Calculations on an In dopant on a Zn site in stannite-type Cu2S4SiZn (1-in-4 replacement) with DD-RSH-CAM yield a calculated largest spacing between adjacent energy levels near the Fermi level of 1.496 eV and a calculated electronic gap between occupied and empty levels of 0.000 eV. Measurements on undoped Cu2S4SiZn (orthorhombic, wurtzite-derived, Pmn21) find a band gap of 2.94 eV. With HSE06, we obtain for F substituting for O in Ca6Ge2O [P21/c] (1 in 4) a calculated largest spacing between adjacent energy levels near the Fermi level of 0.617 eV and a calculated electronic gap between occupied and empty levels of 0.000 eV. With r2SCAN+rVV10, we obtain for a (110) slab of cubic CoFeSnTi [F-43m] (4.2 Å thick film) (remark: doubtful) an E_surf of 1.87 J m⁻². Calculations on a 2D sheet of rhombohedral GaInSSe2 [R3m] (3 monolayers) with HSE06+D3(BJ) (remark: doubtful: the run may have ended in a false, metastable or unconverged electronic or spin state) yield a calculated minimum direct band gap of 0.374 eV.